{"formula": "Hf4C2AsSe", "sg": "P-6m2", "xc": "DFT (PBEsol)", "elastic stiffness coefficient c33 [GPa]": 329.3, "elastic stiffness coefficient c44 [GPa]": 155.4, "Poisson's ratio (Hill)": 0.225, "longitudinal wave velocity of the polycrystalline aggregate [km/s]": 5.314, "shear sound speed (polycrystalline) [km/s]": 3.166, "Debye temperature from elastic constants [K]": 419.0}
{"formula": "CaNiPb", "sg": "P4/nmm, #129", "xc": "WC", "elastic stiffness coefficient c33 [GPa]": 96.30, "elastic stiffness coefficient c44 [GPa]": 13.11, "Poisson's ratio (Hill)": 0.340, "longitudinal wave velocity of the polycrystalline aggregate [km/s]": 3.520, "shear sound speed (polycrystalline) [km/s]": 1.734, "Debye temperature from elastic constants [K]": 205.9}
{"formula": "CaS2O6", "sg": "R3, #146", "xc": "HSE06+D3(BJ)", "elastic stiffness coefficient c33 [GPa]": 20.68, "elastic stiffness coefficient c44 [GPa]": 1.86, "Poisson's ratio (Hill)": 0.314}
{"formula": "Ti4C2SiSn", "sg": "P-6m2", "xc": "DFT (PBEsol)", "elastic stiffness coefficient c33 [GPa]": 307.5, "elastic stiffness coefficient c44 [GPa]": 126.5, "Poisson's ratio (Hill)": 0.211, "longitudinal wave velocity of the polycrystalline aggregate [km/s]": 7.549, "shear sound speed (polycrystalline) [km/s]": 4.567, "Debye temperature from elastic constants [K]": 630.3}